LAK on r2SCAN geometries gives molybdenum-doped SnO2 (P42/mnm) with [Mo_Sn] = 8.6×10²⁰ cm⁻³ (3.12% of that sublattice) (neutral dopants on a regular lattice, r2SCAN cell of the dopant-free crystal, SOC off) (remark: not checked against measurements) a CBM weight on Mo of 0.6 % and a CBM spin splitting (minority − majority) of 0.008 eV.
LAK on r2SCAN geometries gives β-Ga2O3 (C2/m) with 4.17% Mo occupancy of the Ga sublattice (N_Mo = 1.6×10²¹ cm⁻³) (uncharged dopants in a regular array, each next to 6 oxygen atoms, r2SCAN lattice as before doping, SOC ignored) (remark: not checked against measurements) a CBM weight on Mo of 1.0 % and a CBM spin splitting (minority − majority) of 0.024 eV.